First-principles data

Q: What does r²SCAN give for Ag substituting for Cu in ScCu2 in I4/mmm (1 in 18) (remark: doubtful: it includes the strain energy of another functional's geometry)?
A: The substitution energy is 0.13 eV.

Task: estimate the optB88-vdW result for an As-on-Si substitution (site 2 of 2) in monoclinic Ge6Si in Cm (1 in every 6 substituted) (remark: doubtful: it includes the strain energy of another functional's geometry).
Answer: substitution energy 0.14 eV

Q: What does PBEsol give for a Sn-on-Al substitution in orthorhombic NbAlO4 in Pbcn (1 in every 8 substituted)?
A: The substitution energy is 5.32 eV.

Q: What does PBEsol give for a Ca-on-Sc substitution (site 1 of 2) in rhombohedral Sc3LuN4 in R-3m (1 in every 12 substituted)?
A: The substitution energy is 3.43 eV.

Task: estimate the PBEsol+D3(BJ) result for an In-on-Si substitution (site 2 of 3) in orthorhombic SiC in Imm2 (1 in every 15 substituted) (remark: doubtful: it includes the strain energy of another functional's geometry).
Answer: substitution energy 2.10 eV

Q: What does PET-OMat-S (machine-learned potential) give for a Sb-on-Si substitution in tetragonal SnMg2SiN4 in I-4 (1 in every 4 substituted)?
A: The substitution energy is 4.33 eV.

Task: estimate the PBEsol result for P substituting for Te in Cd2SeTe in P3m1 (1 in 9).
Answer: substitution energy 1.33 eV

Task: estimate the PBE result for a Cd-on-Ga substitution (4-fold site) in trigonal Al2Ga2N3As in P3m1 (1 in every 8 substituted) (remark: doubtful).
Answer: substitution energy 0.58 eV

Q: What does PET-OMAD-S (machine-learned potential) give for a Ge-on-In substitution (next to 3 As and 1 Sb) in trigonal AlInSbAs in P3m1 (1 in every 9 substituted)?
A: The substitution energy is 0.79 eV.

Q: What does PET-OMat-S (machine-learned potential) give for an In-on-Mg substitution in rhombohedral ZnMgO2 in R-3m (in-plane biaxial strain of -1.6%, (0001) orientation (pseudocubic {111}), 1-in-7 substitution)?
A: The substitution energy is 5.04 eV.

Task: estimate the r²SCAN result for a Sr-on-Ba substitution in tetragonal SnZrBa2O6 in P4/mmm (1 in every 6 substituted) (remark: doubtful: it includes the strain energy of another functional's geometry).
Answer: substitution energy 0.20 eV

Task: estimate the PBE result for As substituting for Si (site 9 of 9) in GeSi9 in R3m (1 in 36) (remark: doubtful: it includes the strain energy of another functional's geometry).
Answer: substitution energy 0.42 eV